Calculations on the reaction Ru(C2H5)Cp(CO)2* → RuCp(CO)2* + C2H5* on Ru(0001) precovered with 3.1 C2H5 per nm² (slab area 1.59 × 10⁻¹⁴ cm² per cell) with harmonic transition-state theory on rev-vdW-DF2 (remark: this method missed its lab check on clean surfaces' barriers; the barrier may be too high, as the path starts above the reactants' lowest state; any barrier to entering the layer is left out; may be too fast, as any rise to the separated fragments isn't counted) yield a log10 of the unblocked reaction probability per gas-surface encounter at 300 °C (no blocking by the layer) of 0.0. Calculations on the reaction MoH2(EtCp)2* → MoH2(cyclo[C(CH2CH2)CHCHCHCH])(EtCp)* + H* on Mo(110) precovered with 9.1 CO per nm² (slab area 1.75 × 10⁻¹⁴ cm² per cell) with harmonic transition-state theory on rev-vdW-DF2 (remark: this method missed its lab check on clean surfaces' barriers; the barrier may be far too high, as the path may not begin at the reactant's lowest pose; may be too fast, as any rise to the separated fragments isn't counted) yield a log10 of the unblocked reaction probability per gas-surface encounter at 300 °C (no blocking by the layer) of -1.2.